{"formula": "aminated monoclinic HfO₂(001) surface with 3.8 NH₂ and 3.8 OH groups per nm² (all in bridging sites)", "case": "reaction [C4H9S]* + HfCl4 → Cl* + [C4H9S]HfCl3 at a full inhibitor layer of butanethiol (bound by BuSH + NH2* → C4H9S* + NH3; 3.8 per nm²), at a gas pressure of 10 Pa, in a 1.06 nm² simulation cell", "xc": "transition-state theory on rev-vdW-DF2//r2SCAN+rVV10", "remark": "not checked against measurements; from a constrained structure, not a true saddle; in the adsorbed product the ligand only bridges to the surface; the constraint may raise the top; the slab has a lower form; with estimated vibrations", "log10 of the net rate per site in s⁻¹, ignoring competing reactions (150 °C)": -11.9, "log10 of the net rate per site in s⁻¹, ignoring competing reactions (250 °C)": -9.8, "log10 of the net rate per site in s⁻¹, ignoring competing reactions (350 °C)": -8.3}